Simulation summary

With HSE06 on r2SCAN geometries, we obtain for a Ga atom (bonded to 5 O; 2.59 Å from the defect) at interstitial H (charge -1; as a hydroxyl; nearest metals Ga at 2.4 Å, Ga at 2.6 Å, Ga at 2.9 Å, Zn at 3.0 Å and Ga at 3.1 Å) in gallium zinc oxide (amorphous, 2 Ga per 1 Zn) (remark: such values missed their lab check; a learned potential made the glass; metals trap two of the electrons) a quadrupole interaction constant C_Q of the ⁷¹Ga nucleus of -10.3 MHz. Calculations on a Ga atom (bonded to 5 O; to 4 O without the defect; 3.82 Å from the defect) at interstitial H (charge +1; as a hydroxyl; nearest metals Ga at 2.5 Å, Ga at 2.6 Å, Ga at 2.8 Å, Ga at 2.9 Å and In at 3.1 Å) in amorphous In-Ga oxide (In:Ga = 1:2) with r2SCAN meta-GGA (remark: such values missed their lab check; a learned potential made the glass; includes a lasting rearrangement of the glass) yield a quadrupole interaction constant C_Q of the ⁷¹Ga nucleus of -29.3 MHz and an asymmetry parameter η of the electric field gradient tensor of 0.64. With r2SCAN meta-GGA, we obtain for a Ga atom (bonded to 5 O; 3.03 Å from the defect) at an O vacancy holding two H (charge +2; as one H on metal and a hydroxyl; the missing O was bonded to 2 Ga and 1 Zn; nearest metals Ga at 1.8 Å, Ga at 1.9 Å, Zn at 2.6 Å, Ga at 2.9 Å and Ga at 3.7 Å) in amorphous In-Ga-Zn oxide (In:Ga:Zn = 1:4:1) (remark: such values missed their lab check; a learned potential made the glass) a quadrupole interaction constant C_Q of the ⁷¹Ga nucleus of -7.7 MHz and an asymmetry parameter η of the electric field gradient tensor of 0.84. With LAK on r2SCAN geometries, we obtain for a Ga atom (bonded to 4 O; 3.65 Å from the defect) at an O vacancy (charge +2; the missing O was bonded to 2 Ga and 1 Zn; nearest metals Ga at 1.9 Å, Zn at 2.0 Å, Ga at 2.7 Å, Ga at 3.3 Å and Zn at 3.4 Å) in gallium zinc oxide (amorphous, 1 Ga per 1 Zn) (remark: such values missed their lab check; a learned potential made the glass) a quadrupole interaction constant C_Q of the ⁷¹Ga nucleus of -15.0 MHz.